Ba2Sr2IrS6 [R32] was studied in PBEsol, where its energy of mixing ΔE$_{mix}$ (reference states: Ba$_4$IrS$_6$ and Sr$_4$IrS$_6$, both in space group R$\bar{3}$c) equals 12.03 meV/atom.